Simulation summary

compound	case	method	remark	result
rutile GeO₂	Hg substituting for Ge, charge -2, atom: Ge with 6 O at 1.80 to 1.94 Å, 2.9 Å from the defect	PBEsol ΔSCF on r2SCAN geometries	such values missed their lab check	core-level Ge 2p binding-energy shift (relative to the perfect crystal) -0.92 eV
SiO2 on Si0.75Ge0.25(001) strained to Si	Ge atom (bonded to 4 Si at 2.39 to 2.53 Å; 2.3 Å from the defect's centre; 0.5 Å into the Si0.75Ge0.25 from the interface) at a Ge vacancy (charge 0; 2.1 Å into the Si0.75Ge0.25 from the interface) in a stack	PBEsol ΔSCF on HSE06 geometries	atoms' shifts narrowly missed their lab check; one small model of the interface; the alloy is an ordered stand-in	core-level Ge 2p binding-energy shift (relative to the same atom without the defect) -0.19 eV; initial-state part of the Ge 2p shift (relative to the same atom without the defect) -0.20 eV; final-state (screening) part of the Ge 2p shift (relative to the same atom without the defect) 0.01 eV
(001)Ge/HfO₂ structure	Ge atom (bonded to 1 F at 1.78 Å and 3 Ge at 2.45 to 2.46 Å; bonded to the added F; 0.7 Å into the Ge from the interface) at a Ge dangling bond (backed by three Ge) with added F (charge 0; 0.1 Å into the amorphous HfO2 from the interface) in a stack	r2SCAN ΔSCF on HSE06 geometries	atoms' shifts narrowly missed their lab check; one small model of the interface; includes a wider rearrangement of the stack; atoms move off their sites	core-level Ge 2p binding-energy shift (relative to the same atom without the defect) 0.35 eV